DFT results

Within harmonic transition-state theory on RPBE//rev-vdW-DF2, the splitting of surface-bound N2H4 into 2 surface-bound NH2 fragments on ruthenium(0001) with a pre-existing fluorine coverage of 11.8 atoms per nm² (1.02 nm² cell) (remark: any barrier to entering the layer is left out) is found to have a log10 γ (reaction probability per gas-phase collision with the surface, no blocking by the layer, 300 °C) of -3.3.
Within harmonic transition-state theory on optB88-vdW//rev-vdW-DF2, the bond-breaking step CH3OH* → CH3O* + hydrogen adatom on molybdenum (110) with a preadsorbed CO density of 7.1 nm⁻² (1.12 nm² cell) (remark: the same calculation in rev-vdW-DF2 missed its lab check on clean surfaces' barriers; the barrier may be too high, as the path starts above the reactants' lowest state; any barrier to entering the layer is left out) is found to have a log10 γ (reaction probability per gas-phase collision with the surface, no blocking by the layer, 300 °C) of 0.0.